First-principles data

Task: estimate the LDA result for CdI2-type NiO2 (remark: doubtful: it relaxed to a cell whose proportions differ from the given one's by over 8%).
Answer: lowest optical phonon frequency at Γ (imaginary shown as negative) 519.3 cm⁻¹